HSE06 on r2SCAN+rVV10 geometries run on unsupported (100) nanosheet comprising 5 cationic layers of orthorhombic Pbcn-ZrO2, 5.0 x 5.6 x 5.2 Å reference cell for hkl, uncovered surfaces (remark: this method missed its lab check; the Pbcn crystal isn't quite a minimum; it may have no barrier to the lower form; only metastable; the k-mesh can miss a band edge) finished: bulk-referenced ionization potential (average of the two surfaces) = 8.67 eV
optB88-vdW//rev-vdW-DF2 run on Co/Si-terminated CoSi2(110) bearing a Cp adlayer, simulation cell of 1.21 nm² in the surface plane (remark: not checked against measurements; a forced packing, past saturation) finished: average formation energy per adsorbate at a coverage of 4.9 nm⁻², relative to gas-phase CH4 and H2 = 6.37 eV
scalar-relativistic PBE0 run on isolated system of one neutral potassium atom and one neutral krypton atom, lowest electronic state found, relative to the separated-atom limit (remark: not checked against measurements) finished: interatomic potential energy U(r) at r = 0.25 Å = 7545.9 eV, interatomic potential energy U(r) at r = 0.3 Å = 4925.2 eV, interatomic potential energy U(r) at r = 0.35 Å = 3409.5 eV, interatomic potential energy U(r) at r = 0.4 Å = 2459.5 eV, interatomic potential energy U(r) at r = 0.45 Å = 1762.4 eV, interatomic potential energy U(r) at r = 0.5 Å = 1278.0 eV
LDA run on perovskite-phase PbTiO3, (001) film coherently strained by -2% in plane, P4mm, pseudocubic frame with a ≤ b, monodomain at 0 K and fixed strain (remark: the same calculation in r2SCAN+rVV10 missed its lab check; the cell is polar, so this may be a frozen ferroelectric's response) finished: effective dielectric constant perpendicular to the film plane over a ±1 MV/cm field range = 30.1, out-of-plane polarization change ΔP_⊥ under a field of 1 MV/cm applied in the stiffer sense = 2.50 μC/cm², electrostatic energy density stored at 1 MV/cm in the dielectrically stiffer direction along the film normal = 1.23 J/cm³